compound & symmetry & system & functional & remark & result \\
\hline
alpha-Al2O3 & R-3c & C on Al's site next to interstitial H, charge 0, C3 symmetry, local vibrational mode: the 3rd highest of 4 & RPBE at r2SCAN's lattice & its lab check passed, but had no case like this & harm. freq. 998 cm⁻¹ \\
Gd/F co-substituted tetragonal ZrO$_{2}$ of space group P42/nmc, with Gd on 3.12% of cation sites and F on 1.56% of anion sites & - & zero pressure, one Zr$_{31}$GdO$_{63}$F SQS & HSE06 on r2SCAN+rVV10 geometries & the same calculation in r2SCAN+rVV10 missed its lab check & energy referenced to the polar Pca21 structure 32.7 meV per formula unit \\
PdBi & No. 194 & - & RPBE + Boltzmann transport & the same calculation in r2SCAN missed its lab check & phonon-limited electrical resistivity along a at 373 K 15.7 μΩ cm; c-axis phonon-limited resistivity at 373 K 20.6 μΩ cm; ρ$_{ph}$,avg at 373 K (average over directions) 17.0 μΩ cm \\
amorphous In-Zn-O with In:Zn = 1:1 & - & In atom (bonded to 5 O at 2.09 to 2.16 Å), defect-free, melt-quenched sample 3 & LAK on r2SCAN geometries & such values missed their lab check, which had only other elements; a learned potential made the glass & indium-115 quadrupolar coupling C_Q 285 MHz \\
isolated Mn⁰–Lu⁰ atom pair & - & lowest electronic state found, relative to the separated-atom limit & scalar-relativistic ωB97M-V & not checked against measurements & interatomic potential energy U(r) at r = 2.2 Å 0.644 eV \\
0.25 ML O(hcp)/Ru(0001)-(2×2) & - & surface O atom (bonded to 3 Ru, and to Ti of the adsorbate; 0.3 Å above the adsorbate-free surface's top heavy atom; one of 2 alike) beside the adsorbed product of the step Ti(NMe2)4 → Ti(NMe2)3* + NMe2*, surface coverage 0.99 nm⁻² & r2SCAN ΔSCF on r2SCAN+rVV10 geometries & its lab check passed, but had no case like this; the product may have lower forms & O 1s BE (vs. E$_{F}$, one-point calibration to experiment) 530.59 eV \\
amorphous InGaZnO4 (cooled at 3 K/ps) & - & nearest metal to an H on metal at interstitial H (charge -1) & LAK on r2SCAN geometries & such values missed their lab check, which had only other elements; a learned potential made the glass; most sites include a lasting rearrangement of the glass; most sites probably have a lower form & mean magnitude of the ¹¹⁵In quadrupolar coupling constant C_Q over 7 sites where that atom is In 277 MHz; minimum magnitude of the ¹¹⁵In quadrupolar coupling constant C_Q over 7 In sites 102 MHz; highest absolute value of C_Q(¹¹⁵In) across 7 sites occupied by indium 459 MHz; 1σ dispersion in the magnitude of C_Q (e²qQ/h) for ¹¹⁵In over 7 indium sites 130 MHz \\
gaseous ZrBr & - & name: zirconium monobromide & ωB97M-V//ωB97X-D3(BJ) & a ground state's spin is unsure & Zr 4d AO contribution to the ionized MO (vertical ionization) 91 %; share of the vertical-ionization hole orbital not accounted for by the isolated atoms' occupied shells 6 %; r$_{rms}$ (ionized orbital, vertical ionization) 1.4 Å \\
HfO$_{2}$ in space group Pca2₁ (No. 29) & - & (101) film, biaxial strain ε = +2%, uniform switching, tetragonal pathway & r2SCAN & the same calculation in r2SCAN+rVV10 missed its lab check; real films switch at far lower fields & intrinsic switching field from the maximum slope of the energy path, forward 13.4 MV/cm; intrinsic coercive field from the maximum slope of the switching path, backward 13.6 MV/cm \\
single Cu adatom on Cu(100) with 25% of the surface-layer atoms replaced by Ti & - & - & RPBE & the same calculation in r2SCAN+rVV10 missed its lab check on metal adatoms; the added element's arrangement is assumed & adatom adsorption energy, E$_{ads}$ = E(slab+atom) − E(slab) − E(atom) -2.743 eV \\
C-type Y$_{2}$O$_{3}$ & - & substitutional germanium on the yttrium site (Ge$_{\mathrm{Y}}$), lowest-energy configuration for each charge state & HSE06 & not checked against measurements & formation enthalpy change ΔH$_{f}$ of the defect (q = -1, E$_{F}$ = E$_{VBM}$) at -1.5% hydrostatic volumetric strain 78 meV; formation enthalpy change ΔH$_{f}$ of the defect (q = -1, E$_{F}$ = E$_{VBM}$) at +1.5% hydrostatic volumetric strain -87 meV; strain-induced change in formation energy of the defect in charge state -1 with the Fermi level at the valence band maximum, most favourable orientation, (001) biaxial strain of -2% -6 meV; strain-induced change in formation energy of the defect in charge state -1 with the Fermi level at the valence band maximum, most favourable orientation, (001) biaxial strain of +2% -247 meV; change in defect formation energy at -1% strain under uniaxial stress along [110] for charge state -1, most favorable orientation, Fermi level at the VBM -17 meV; change in defect formation energy at +1% strain under uniaxial stress along [110] for charge state -1, most favorable orientation, Fermi level at the VBM -51 meV \\
amorphous In-Zn-O with In:Zn = 1:2 & - & In atom (with a share of the trapped electrons; neighbours O at 2.09, 2.10, 2.17, 2.21 and 2.63 Å; nearest metal In at 2.96 Å; 2.31 Å from the defect) at an O vacancy holding one H (charge -1; as H on metal; the missing O was bonded to 4 In; nearest metals In at 1.9 Å, In at 2.2 Å, In at 2.3 Å, In at 2.7 Å and Zn at 2.9 Å) & r2SCAN & such values missed their lab check, which had only other elements; a learned potential made the glass; it may ionize in a larger cell; metals trap two of the electrons, and in HSE06 such forms are almost never as stable as charge +1; the sign means little, as η is near 1 & indium-115 quadrupolar coupling C_Q -264 MHz; asymmetry η$_{Q}$ of the quadrupole coupling tensor 0.87 \\
gaseous BiCl2 & - & name: bismuth dichloride & binary-encounter-Bethe (BEB) theory on Hartree-Fock orbitals with an ωB97M-V threshold & not checked against measurements & ionization rate constant K$_{iz}$ for Maxwellian electrons at T$_{e}$ = 2 eV 4e-16 m³/s; ionization rate constant K$_{iz}$ for Maxwellian electrons at T$_{e}$ = 3 eV 3e-15 m³/s; ionization rate constant K$_{iz}$ for Maxwellian electrons at T$_{e}$ = 5 eV 1.8e-14 m³/s; ionization rate constant K$_{iz}$ for Maxwellian electrons at T$_{e}$ = 10 eV 8.6e-14 m³/s \\
bixbyite In$_{2}$O$_{3}$ & - & substitutional cobalt on the indium site (Co$_{\mathrm{In}}$), lowest-energy configuration for each charge state & r2SCAN & not checked against measurements & V$_{rel}$ (q = 0) -7.7 Å³ \\
silver cluster containing 6 atoms, supported on titanium(0001) & - & lowest-energy structure lying parallel to the surface & PBEsol & the program warned about an electronic state; the slab's magnetism may be an artefact & minimum Ag–Ag distance within the cluster 2.90 Å; shortest distance to a surface Ti atom 2.71 Å; net spin magnetization of the cluster by Hirshfeld partitioning 0.0 μB; E$_{adh}$ (vs. isolated cluster at its as-adsorbed geometry, positive if bound) 11.42 eV \\
CaPb3 & Pm-3m & r2SCAN structure & PBEsol & the lattice has imaginary phonons at 295 K in one or more functionals & ρ₀ × λ, isotropic constant electron mean free path 21.8 ×10⁻¹⁶ Ω m² \\
a-SiO$_{2}$ with a surface OH coverage of 4.1 per nm² & - & reaction Ru(tmm)(CO)3 → Ru(tmm)(CO)2* + CO (Ru(tmm)(CO)3 = tricarbonyl(trimethylenemethane)ruthenium) at a full inhibitor layer of HCOOH (bound by HCOOH + OH* → CHO2* + H2O; 4.1 per nm²), lateral cell area 1.45 nm², under 10 Pa of gas & transition-state theory on ωB97M-V//r2SCAN+rVV10 & not checked against measurements; one patch of a glass that a learned potential made; the separated products may be too high; the slab has a lower form; with estimated vibrations & Arrhenius activation energy for product desorption into the gas phase at 250 °C 0.23 eV; log10[k$_{des}$(product) (s⁻¹)] at 250 °C 12.9 \\
short-circuited HfN(111)/AlN(0001)/HfN(111) capacitor with a wurtzite film and N-terminated electrodes & - & thickness 8 cation planes, B1-HfN strained in plane to the ferroelectric, atomically sharp interfaces, monodomain & PBEsol in Quantum ESPRESSO on r2SCAN+rVV10 geometries & the same calculation in HSE06 missed its lab check & conduction-band offset from the electrode Fermi level (P away from the interface) 0.77 eV; electron SBH at the interface on the head side of the polarization vector 2.35 eV; hole barrier height for polarization directed away from the interface 3.47 eV; p-type Schottky barrier with polarisation pointing towards the interface 1.90 eV \\
Bi3Se4 & R-3m & r2SCAN structure & r2SCAN & without dispersion, so weakly bound layers or chains may lie too far apart & (ρ₀λ)_a, constant mean free path 24.8 ×10⁻¹⁶ Ω m²; ρ₀λ product along c (constant mean free path approximation) 110 ×10⁻¹⁶ Ω m²; resistivity scaling figure of merit ρλ (constant-λ approximation, from orientation-averaged σ) 33.4 ×10⁻¹⁶ Ω m² \\
B33 HfPt & - & r2SCAN-relaxed structure, a < c < b & r2SCAN & the lattice has imaginary phonons at 295 K in one or more functionals & Sharvin conductance per unit area through the (001) plane 0.367 ×10¹⁵ S/m²; Sharvin conductance per unit area through the (100) plane 0.501 ×10¹⁵ S/m²; Sharvin conductance per unit area through the (010) plane 0.387 ×10¹⁵ S/m²; Sharvin conductance per unit area through the (110) plane 0.495 ×10¹⁵ S/m²; Sharvin conductance per unit area through the (101) plane 0.491 ×10¹⁵ S/m²; Sharvin conductance per unit area through the (011) plane 0.372 ×10¹⁵ S/m² \\
Ni⁺ production in the gas phase through e⁻ + NiF → Ni⁺ + F + 2e⁻ & - & - & PBE0-D3(BJ)//ωB97X-D3(BJ) & not checked against measurements & 0 K thermochemical threshold energy 11.97 eV \\
perovskite-phase SrHfO$_{3}$ with 1 yttrium substituted for hafnium and 1 hydrogen interstitial for every 8 formula units & - & lowest-energy config. found, stress = 0, SG P1, pseudocubic a ≤ b ≤ c, single domain, 0 K, const. strain & LDA & the same calculation in r2SCAN+rVV10 missed its lab check & smallest principal component of the static permittivity tensor 23.8; second-largest eigenvalue of the total (electronic + ionic) dielectric tensor 28.1; largest principal component of the total (electronic + ionic) static dielectric tensor 32.7 \\
third transition state in the aqueous cleavage of the Si-O bond of SiH(OH)2-OSiH3 (a cluster model of hydrogen silsesquioxane) by HF & - & 3 further explicit waters, etchant at 1 mol/L, associative path; at this point: Si-O breaks & ωB97M-V/SMD//B3LYP-D4 & - & Si-O Wiberg bond order (bond to the leaving group) 0.20; IAO charge on the central Si atom 1.71 e; IAO-derived partial atomic charge on the O being displaced -0.88 e \\
monoclinic (P21/c) HfO$_{2}$ with Y on 3.12% of cation sites and F on 1.56% of anion sites & - & zero pressure, one Hf$_{31}$YO$_{63}$F SQS & r2SCAN & not checked against measurements & shortest cell edge in the pseudocubic setting 5.127 Å; intermediate pseudo-cubic cell parameter 5.188 Å; maximum pseudocubic lattice parameter 5.305 Å \\
amorphous Ga-Zn-O with Ga:Zn = 2:1 & - & O atom (bonded to 3 Ga; 3.30 Å from the defect) at interstitial H (charge +1; as a hydroxyl; nearest metals Zn at 2.2 Å, Zn at 2.4 Å, Zn at 2.5 Å, Ga at 2.7 Å and Zn at 2.9 Å) & HSE06 on r2SCAN geometries & such values missed their lab check; a learned potential made the glass & C_Q(¹⁷O) 3.88 MHz \\
the gas-phase reaction ZrCl → Zr + Cl & - & - & PBE0-D3(BJ) & not checked against measurements; spin-orbit coupling is treated only roughly; a ground state's spin is unsure & bond dissociation enthalpy at 298 K 487.9 kJ mol⁻¹; reaction entropy at a temperature of 298 K and a pressure of 1 bar 92 J/(mol K) \\
zinc blende ZnO with Na on 4.17% of the cation sites and Sc on 4.17% of the cation sites & - & stress-free, one quasi-random Zn44Na2Sc2O48 cell & r2SCAN+rVV10 & - & effective number of nearest neighbors of O 3.9; mean bond length at O sites 1.971 Å \\
silicon (001) (clean, 2x1 reconstruction) & - & band of the torsion of SiH2 bonded to Si (mixed with the motion of the slab's own bonds; the lower in wavenumber of 2 such; one mode per cell) at the reacting site after the step Si2H6(g) → Si2H5* + H* (at the two atoms of one dimer (bare Si and bare Ge)), cell covering 2.4 square nanometres & PBEsol & not checked against measurements; the product may have lower forms; less sure, as it couples to atoms that were held; rough, from few k-points & integrated IR absorption intensity per cell, summed over both in-plane polarisations 25 km/mol \\
isolated Cl⁰–Lu⁰ atom pair & - & most stable electronic state found, plus sign indicates excess positive charge on the Lu side & scalar-relativistic r2SCAN & - & μ at 0.7 Å separation 1.90 D; μ at 0.8 Å separation 1.95 D; μ at 0.9 Å separation 0.55 D; μ at 1 Å separation 0.19 D; μ at 1.1 Å separation -1.18 D; μ at 1.2 Å separation -1.00 D \\
reactant complex of the gas-phase reaction MoH2Cp2 + SiF(OSiH3)3 → MoHCp2F + SiH(OSiH3)3 & - & singlet; second reactant: a molecular model of a fluoride; surface modeled: silica & r2SCAN-D4//ωB97X-D3(BJ) & not checked against measurements & ΔH_298 with respect to the isolated reactants -31.0 kJ mol⁻¹ \\
the reaction N2H4* → NH2NH* + H* on Mo(110) precovered with 1.1 PhEt per nm² & - & 1.75 nm² cell, PhEt: ethylbenzene & optB88-vdW//rev-vdW-DF2 & the same calculation in rev-vdW-DF2 missed its lab check on clean surfaces' barriers & E$_{a}$ from the adsorbed reactant 0.55 eV; E$_{TS}$ − E(separately adsorbed products) 1.83 eV \\
tetragonal polymorph of HfO$_{2}$ (P42/nmc) with silicon replacing 3.12% of the host cations & - & zero pressure, one Hf$_{31}$SiO$_{64}$ SQS & PBEsol & the same calculation in r2SCAN+rVV10 missed its lab check & energy referenced to the polar Pca21 structure 30.4 meV per formula unit \\